Simulation summary

formula & case & theory & remark & result \\
\hline
AlI2 adsorbed on Mo(321) & - & rev-vdW-DF2 & this method missed its lab check; a bond is so stretched that an adsorbate may be little more than its pieces; some starts fell apart, so it may be short-lived & reaction energy of formation from solid aluminum, gaseous HI and gaseous H$_2$ -4.51 eV \\
RuH(PF3)4 adsorbed on Ru(0001) & - & optB88-vdW//rev-vdW-DF2 & the same calculation in rev-vdW-DF2 missed its lab check; a bond is so stretched that an adsorbate may be little more than its pieces; some starts fell apart, so it may be short-lived & formation energy relative to Ru(s), HF(g), PH$_3$(g) and H$_2$(g) -10.30 eV \\
a-InGaZnO$_4$ with interstitial O & at a site where it rests at charge 0 as a peroxide ion, with O bonded to In at 2.22 Å, and O bonded to Ga at 1.92 Å, Ga at 2.08 Å, In at 2.39 Å, Fermi level at the conduction band minimum, against ½O2 & r2SCAN & a learned potential made the glass; not checked against measurements, and a related check on crystals missed; one site in one model; includes a lasting rearrangement of the glass & E$_{form}$, charge state -2 -0.96 eV \\